Calculated properties

formula  case  functional  remark  log10 of the forward rate constant in s⁻¹ (200 °C)  log10 of the forward rate constant in s⁻¹ (300 °C)  log10 of the forward rate constant in s⁻¹ (400 °C)
the reaction MoO2Br2* → MoOBr2* + O* on Mo(110) precovered with 7.1 NH per nm²  1.12 nm² cell  harmonic transition-state theory on r2SCAN+rVV10//rev-vdW-DF2  the same calculation in rev-vdW-DF2 missed its lab check on clean surfaces' barriers; the layer rearranges into a higher form than its reference, and a lower one may exist; the layer has a lower arrangement that the search missed; the search may have missed a lower arrangement of the layer; may be too fast, as any rise to the separated fragments isn't counted  7.8  8.6  9.3
the reaction Mo(NH)Br3* → MoBr3* + NH* on Mo/N-terminated β-Mo2N(001)  -  harmonic transition-state theory on rev-vdW-DF2  this method missed its lab check on barriers; the program warned about an electronic state; a reactant or product has no intact minimum  1.8  3.8  5.2